The (10-10) surface of NiAs-type MoN [P63/mmc] (5.0 Å film) was studied in DFT (PBE), where its density of states within about 0.4 eV of the Fermi energy equals 0.563 states/eV per atom.
Neutral v_N (next to 6 W) in hexagonal VW2N3 [P-6m2] (simulation box of 24 atoms) was studied in DFT (PBEsol), where its density of states within about 0.4 eV of the Fermi energy equals 0.376 states/eV per atom.
Within PW91, neutral V_Mo (next to 9 Al and 3 Cu) in monoclinic TaMo2CuAl7 [Cm] (simulation box of 33 atoms) is found to have a density of states within about 0.4 eV of the Fermi energy of 0.423 states/eV per atom.
Within DFT (PBE), neutral N_i in cubic ScTi3N4 [Pm-3m] (simulation box of 32 atoms) is found to have a density of states within about 0.4 eV of the Fermi energy of 0.353 states/eV per atom.